| Compound | Space group | Case | Theory | net magnetization [μ_B/atom] | experimental value |
|---|---|---|---|---|---|
| manganese diboride | P6/mmm, No. 191 | +2.4% uniaxial deformation along [0001] | HSE06 | 0.00 | unstrained MnB2 (AlB2 type, P6/mmm): saturation moment per atom 0.0633 μB |
| Sr2CoB2O6 | C2/m | - | r²SCAN | 0.27 | - |